Computed values

LaYRhGe (No. 38) by r2SCAN meta-GGA → g(EF) 0.64 per eV per atom